DFT results

Within ωB97X-D3(BJ), gaseous Si(CF3)Cl (name: chloro(trifluoromethyl)silicon) is found to have a Hirshfeld charge on the Si atom of 0.30 e, a Hirshfeld charge on the trifluoromethyl ligand of -0.20 e and a Hirshfeld charge on the Cl atom of -0.10 e.